Calculated properties

## Hf2NZr (C2)
HSE06 results
calculated band gap E_g: 0.0 eV

## AlCuMg (Imma), at p = 20 GPa
PBEsol results
lowest ω_opt(Γ) (< 0 if imaginary): 120.3 cm^-1

## F6PbZn (R-3), under uniaxial strain of +3% in the [1-100] direction
PBE0+SOC results
lowest ω_opt(Γ) (< 0 if imaginary): 76.10 cm^-1

## CsKPt3Se4 (Fmm2)
HSE06 results
average volume per atom: 30 Å^3/atom

## monoclinic Y2O3 (C2/m)
r²SCAN results
ε_∞ (isotropic average): 4.035
isotropically averaged refractive index n(λ → ∞): 2.009
experiment: refractive index 1.97 (B, at 589 nm); Y2O3 (Ia-3): electronic permittivity 3.7 (from n squared)

## Cu2HgPbTe4 (I-42m)
r²SCAN results
remark: metallic, and in good metals electrons carry most of the heat; the lattice part leaves out scattering by electrons, so may be too high
lowest ω_opt(Γ) (< 0 if imaginary): 36.13 cm^-1
average κ_L at 300 K: 2.109 W/m·K
κ_L perpendicular to c at 300 K: 2.344 W/m·K
c-axis component of the lattice thermal conductivity tensor at 300 K: 1.641 W/m·K
mean κ_lat of the monoisotopic crystal at T = 300 K: 2.119 W/m·K

## BInNP (R3m), at p = 5 GPa
r²SCAN results
average volume per atom: 13 Å^3/atom

## Rb3RhF6 (R-3)
PBEsol results
static relative permittivity: 6

## ordered Mg0.25Cd0.75S0.5Te0.5 (Pm)
PET-OMAD-S (machine-learned potential) results
average volume per atom: 29 Å^3/atom

## InAl3Ga2N6 (Cm), -1.5% biaxial strain in the (001) plane
r²SCAN results
average volume per atom: 11 Å^3/atom

## Rb3K3Te2F2 (Fmmm)
LDA results
electron effective mass: 0.24 m₀

## ordered LiTe0.5S1.5 (Cc)
r²SCAN results
remark: doubtful: it relaxed to a cell whose proportions differ from the given one's by over 8%
enthalpy of formation: -0.8 eV/atom

## TiAlC2 (P4/mmm)
HISS+SOC results
calculated band gap E_g: 0.0 eV

## ordered Cs0.5K0.5HI2 (I422), at p = 0.5 GPa
PBEsol results
calculated lowest direct band-gap energy E_dir: 3.824 eV

## ordered Sc0.25Ga0.5Al0.25N (P3m1), -3% (0001) biaxial strain
HSE06+BSE results
real part of the complex refractive index at 589 nm with excitonic effects: 2.426

## NiRuY2Zn (Imm2), +2% (001) biaxial strain
rev-vdW-DF2 results
DOS near E_F (about ±0.2 eV): 0.717 states/eV per atom